La2Mg15Ag2 (space group R-3m) by r2SCAN → resistivity × MFP, worst axis 30.5 ×10⁻¹⁶ Ω m²